Computed values

| crystal | case | method | Cu–N interatomic distance for the bond that reacts in the first reactant [Å] | Mayer bond order of the first reactant's reacting copper–nitrogen bond | q(Cu) (Hirshfeld, reactant 1) [e] | silicon-silicon internuclear separation in the reacting bond of the second reactant [Å] | Si-Si Mayer bond order (reacting bond, second reactant) | q(Si) (Hirshfeld, reacting atom of reactant 2) [e] |
|---|---|---|---|---|---|---|---|---|
| gas-phase silylation Cu(iPr-amd) + Si2Cl6 → Cu(SiCl3) + SiCl3N(C(CH3)(NCH(CH3)2))(CH(CH3)2) | iPr-amd: N,N'-diisopropylacetamidinate | ωB97X-D3(BJ) | 2.02 | 0.97 | 0.36 | 2.31 | 0.90 | 0.24 |